1. Hf2TiSnO8 (#3), (100) surface, against: Si: band alignment (HSE06, as a correction to r²SCAN+rVV10) (remark: about 0.3 eV more on a face of like energy) hole barrier height from Si (HSE06) 3.48 eV
2. GaGeSe (R-3m): a fit to the RPA's screening (on r²SCAN's bands) reciprocal screening length 1.18 Å⁻¹
3. Hf2Zn2N (#2): DFT-r2SCAN E_f -0.8 eV atom⁻¹
4. InAl4N5 (P21): DFT-HSE06 HSE06 bulk modulus 197 GPa, G_HSE06 114 GPa, E (HSE06) 287 GPa
5. Hf2TiOs2Pd2 (#139): DFT-r2SCAN density 14.57 g/cc, formation energy with respect to competing phases 61 meV atom⁻¹, cohesive energy per atom 6.72 eV atom⁻¹, DOS(EF) 0.33 per eV per atom
6. Co5Ta2Si2O14 (#2): r²SCAN+U+rVV10 density 5.75 g/cc, formation energy with respect to competing phases 62 meV atom⁻¹
7. CuHf2CS2 (#156), (01-12) surface, slab: large: DFT-r2SCAN Ead of F using r²SCAN -1.99 eV
8. Ti6Hg2O3 (#164): DFT-r2SCAN bulk modulus 153 GPa
9. Sr2Bi2W3SiO16 (#81), F-for-O substitution: the study of a defect in HSE06 (with r²SCAN+rVV10's lattice and size correction) impurity donor depth below the bottom of the conduction band with the HSE06 hybrid functional 0.73 eV, HSE06-calculated depth ΔE of the deepest defect level from the closer of Ec and Ev 0.73 eV
10. Ca3Pd4Pb13 (#51): DFT-r2SCAN volume 27 Å^3/atom
11. Rb3Bi2(PO4)3 (#230): DFT-r2SCAN modulus of rigidity (G) 39 GPa, elastic modulus (E) 101 GPa
12. Ni3Al4O9 (C2/m): DFT-r2SCAN volume 9 Å^3/atom
13. Ag8Mo3O12(AsO4) (#115): DFT-r2SCAN (remark: the magnetic order is undecided) maximum local moment m_max 0.11 μB, μ_0M_s 0.03 T, absolute value of the spin polarization at EF 83 %
14. NaGaSe2 (#122), start: r²SCAN: G0W0@r²SCAN smallest direct energy gap from single-shot GW with r²SCAN orbitals and eigenvalues 3.44 eV, Eg,dir − Eg (G0W0 on r2SCAN) 0.00 eV
15. CaAgSF (R-3m): DFT-HSE06 theoretical direct gap Eg^dir 2.54 eV, theoretical electronic band gap Eg with SOC included 2.51 eV
16. Al8NbMo3N16H8 (#164): DFT-r2SCAN density 3.60 g/cc, formation energy with respect to competing phases 72 meV atom⁻¹, cohesive energy per atom 5.07 eV atom⁻¹, DOS(EF) 0.10 per eV per atom